Calculated properties

Calculations on the etch step *Hf + *OH + HBr(g) → *Hf-Br + H2O(g) (HBr turning OH into H2O) on monoclinic HfO$_2$(001) with 7.6 bridging OH nm⁻² (in-plane supercell area: 1.06 nm2) with r2SCAN+rVV10 yield a new hafnium–bromine bond length in the product of 2.69 angstrom.